DFT results

bare Ni(111), ordered monolayer of the carboxylic acid C7HF5O2 (R-COOH → RCOO* + ½ H2, R = pentafluorophenyl), 3.85 molecules per nm², 2 per cell by rev-vdW-DF2 (remark: this kind of calculation missed its lab check; such changes were mostly too negative) → work function change upon coating 0.08 eV
clean rutile TiO<sub>2</sub>(110), ordered monolayer of the carboxylic acid C9H18O2 (R-COOH → RCOO* + H*, R = octyl, H* on a surface anion), packing density 2.61 molecules/nm², 1 per supercell by r2SCAN+rVV10 on rev-vdW-DF2 geometries (remark: this kind of calculation missed its lab check; sensitive to the slab's thickness; such changes were mostly too negative) → work function shift ΔΦ on coating (vacuum-level step, excluding band bending) -1.45 eV
bare Rh(111), ordered monolayer of the phosphonic acid C10H6F17O3P (R-PO(OH)2 → RPO3H* + ½ H2, R = 1H,1H,2H,2H-perfluorodecyl), 3.22 molecules per nm², 2 per cell by BEEF-vdW on rev-vdW-DF2 geometries (remark: this kind of calculation missed its lab check; such changes were mostly too negative) → work function change upon coating -0.44 eV
bare rutile SnO2(110), ordered monolayer of the amine C4H11N (R-NH2 → RNH2*, R = butyl), 2.33 molecules per nm², 1 per cell by optB88-vdW on rev-vdW-DF2 geometries (remark: this kind of calculation missed its lab check; sensitive to the slab's thickness; such changes were mostly too negative) → work function shift ΔΦ on coating (vacuum-level step, excluding band bending) -2.04 eV
bare tetragonal SrTiO3(001), SrO-ended, ordered monolayer of the thiol C10H5F17S (R-SH → RS* + H*, R = 1H,1H,2H,2H-perfluorodecyl, H* on a surface anion), 2.2 molecules per nm², 2 per cell by optB88-vdW on rev-vdW-DF2 geometries (remark: this kind of calculation missed its lab check; such changes were mostly too negative) → work function shift ΔΦ on coating (vacuum-level step, excluding band bending) 1.87 eV